Simulation summary

Formula	Case	Theory	Remark	log10 of the forward rate constant in s⁻¹ at 200 °C, per site at unit coverages	log10 of the forward rate constant in s⁻¹ at 300 °C, per site at unit coverages	log10 of the forward rate constant in s⁻¹ at 400 °C, per site at unit coverages
the reaction Ru(PhEt)(chd)* + O* → Ru(cyclo[C(CHCH3)CHCHCHCHCH])(chd)* + OH* on Ru(0001) precovered with 7.5 O per nm²	1.59 nm² cell, PhEt: ethylbenzene, chd: 1,3-cyclohexadiene	harmonic transition-state theory on rev-vdW-DF2	this method missed its lab check on clean surfaces' barriers; may be too fast, as any rise to the separated fragments isn't counted	-1.9	0.9	2.8